DFT results

lead zirconium tin oxide (Pb3ZrSn2O9) (space group #25) by SevenNet-l3i5 (machine-learned potential) → cell volume per atom 14.6 Å^3/atom
Cu2Al3 intermetallic (space group #164) by r²SCAN → near-Fermi-level density of states (DOS, window half-width ≈ 0.2 eV) 0.214 states/eV per atom
niobium tungsten vanadium oxide (NbWV2O8) (space group #10) by GGA-PBEsol → near-Fermi-level density of states (DOS, window half-width ≈ 0.4 eV) 0.511 states/eV per atom, spin polarisation in the vicinity of the Fermi level 66.65 %, highest spin magnetic moment among all atomic sites 1.602 μB
iron selenide (Fe3Se4) (space group #12), in the ferromagnetic phase by GGA-PBEsol (remark: doubtful) → lattice parameter a 11.79 Å
IrAl2 intermetallic (space group #225) by WC → ΔEf -0.69 eV atom⁻¹
calcium mercury germanide (Ca2Hg3Ge) (space group #166) by SCAN → calculated band gap Eg 0.00 eV
Hf4Nb2CN5 (space group #164) by GGA-PBE → calculated band gap Eg 0.00 eV
NiCu2Ag intermetallic (space group #123) by PET-OMat-S (machine-learned potential) → cell volume per atom 13.0 Å^3/atom